Computed values

PBEsol run on Co3Cu5 (space group R-3m, no. 166), (0001) facet finished: surface energy σ = 1.81 J/m²